Calculated properties

When Au₃In₅Sb [#44] is calculated with BEEF-vdW, the ΔHf is -0.14 eV/atom.

We ran SG4 on Cu substituting for Pd in BaPdAg2Ga4 [R-3m] (1 in 4) (remark: doubtful: it includes the strain energy of another functional's geometry) and found that its substitutional energy is 1.15 eV.

We ran optPBE-vdW on Y₂Pd₂In [#127] and found that its electronic density of states near the Fermi level (within about 0.4 eV) is 0.601 states/eV per atom.

We ran r2SCAN on antimony on the lead site (Sb_Pb) (site 7 of 9) in Pb₅Ge₃O₁₁ [#143] (site fraction 1/15) and found that its substitutional energy is 2.03 eV.

We ran r2SCAN on chlorine on the nitrogen site (Cl_N) (next to 3 Hf and 3 Zr) in ordered Hf₀.₃₇₅Zr₀.₆₂₅N [#166] (site fraction 1/16) and found that its electronic density of states near the Fermi level (within about 0.4 eV) is 0.298 states/eV per atom.

We ran LDA on iodine on the tellurium site (I_Te) (site 1 of 3) in TiSn₃S₄Te₄ [#8] (site fraction 1/8) (remark: doubtful: it includes the strain energy of another functional's geometry) and found that its substitutional energy is -1.10 eV.

We ran PBEsol on antimony on the tellurium site (Sb_Te) in Zn₃S₂Te [#156] (site fraction 1/4) (remark: doubtful: the moment doesn't fit the electron count, so bands are partly filled on this k-mesh) and found that its total magnetic moment per cell is 0.556 μB and its maximum local spin moment is 0.118 μB.

When ordered In₀.₆Ga₀.₄P₀.₂Sb₀.₈ [#44] is calculated with PBEsol, the atomic volume is 30.2 Å³ per atom.

We ran r2SCAN+SOC on La₂PdCuGe₂ [#187] and found that its ΔHf is -0.88 eV/atom.

When a (10-10)-oriented surface of MnFeAs [#189] (film thickness 5.4 Å) is calculated with HISS, the work function φ is 4.27 eV.

When hafnium on the niobium site (Hf_Nb) (site 1 of 2) in Nb₃CN₂ [#155] (site fraction 1/24) is calculated with r2SCAN, the electronic density of states near the Fermi level (within about 0.4 eV) is 0.353 states/eV per atom.

When Ag substituting for Mg (site 4 of 4) in Mg7ZnO8 [P4/mmm] (1 in 28) is calculated with HSE03, the theoretical max. energy gap near EF is 2.518 eV, the theoretical E_LUMO − E_HOMO is 1.476 eV, the total magnetic moment per cell is 1 μB and the maximum local spin moment is 0.463 μB.

When the (100) surface of YNi2B2C [I4/mmm] (3.5 Å film) is calculated with r2SCAN, the mean nearest-neighbour (NN) spacing is 1.798 angstrom, the slab thickness between the outermost nuclei is 1.870 angstrom and the smallest interatomic separation is 1.467 angstrom.

We ran HSE06 on a neutral vacant carbon site (Va_C) in LiCO₂ [#14] (supercell size: 32 atoms) and found that its theoretical max. energy gap near EF is 4.411 eV and its theoretical E_LUMO − E_HOMO is 4.411 eV.

We ran HSE06 on ordered Al₀.₅In₁.₅Ge₂O₇ [#166] and found that its ΔHf is -1.80 eV/atom.

We ran HSE06 on a (110)-oriented surface of Ba₂PN₃ [#63] (film thickness 10.9 Å) and found that its IP is 2.78 eV.